Simulation summary

Task: estimate the MACE-MPA-0 (machine-learned potential) result for FeCo3Ni3 in P63/m.
Answer: lowest optical phonon frequency at Γ (imaginary shown as negative) 144.2 1/cm

Task: estimate the DFT-r2SCAN result for zirconium at the titanium position (next to 5 C and 1 N) in tetragonal TiHfCN in P4mm, no. 99 (1 of 12 replaced).
Answer: substitutional energy 0.01 eV

Q: What does DFT-r2SCAN give for copper at the gold position in tetragonal Ni2AuIn in P4/mmm, no. 123 (1 of 8 replaced)?
A: The substitutional energy is 0.27 eV.

Task: estimate the r2SCAN+SOC result for triclinic Ge5Si5C2 in P1, no. 1.
Answer: density of states within about 0.4 eV of the Fermi energy 0.110 states/eV per atom